First-principles data

Calculations on tetragonal Fe2Ge2Y [I4/mmm, #139] with r2SCAN+SOC yield a DOS near E_F (about ±0.4 eV) of 0.641 states/eV per atom, a largest atomic spin magnetic moment of 2.381 μ_B and a largest single-atom μ_orb (magnitude) of 0.057 μ_B.
Calculations on tetragonal Ga3P2Sb [I-4m2, #119] (3 GPa) with GGA-PBEsol yield a min. optical phonon freq. at Γ (imag. as negative) of 55.86 cm^-1, a Tr(κ_L)/3 at room temperature of 22.59 W/(m K), a κ_lat ⊥ c at room temperature of 26.08 W/(m K) and a mean phonon thermal conductivity κ_ph at room temperature, excluding phonon-isotope scattering of 23.45 W/(m K).
Calculations on orthorhombic CdSe2TeZn2 [Cmc21, #36] with Stillinger-Weber (force field) (remark: without LO-TO splitting) yield a highest Γ-point phonon frequency of 325 cm^-1.
With HSEsol+SOC, we obtain for monoclinic ordered BiTa0.5Nb0.5O4 [P2, #3] a computed energy gap of 3.07 eV.
With HSE, we obtain for AlVO4 [P2/c] a formation energy of -2.62 eV per atom.
With r²SCAN, we obtain for orthorhombic CuMoPtW [Pmmm, #47] a DOS near E_F (about ±0.2 eV) of 0.733 states/eV per atom and an average Fermi velocity of 4.329 10⁵ m/s.
Calculations on monoclinic ordered Na0.5Li0.5HgI3 [Cm, #8] with GGA-PBEsol yield a hole effective mass m_h* harmonically averaged over directions of 0.510 m₀, a highest zone-center phonon frequency of the computed cell of 216.2 cm^-1 and a NaHgI3–LiHgI3 mixing energy (C2/m endmembers as reference) of 3.372 meV per atom.
Calculations on Lu4Au3Li [P4/mmm] (on the lattice of Y4Au3Li) with GGA-PBEsol yield a mean distance to the closest neighbouring atom of 3.034 angstrom and an average nearest-neighbor distance at the 14-coordinate Lu site of 3.308 angstrom.